Computed values

The (110) surface of Mg$_2$Sc$_3$Cu (space group P4/mmm, #123) (6.9 Å film) was studied in LDA, where its work function equals 3.53 eV.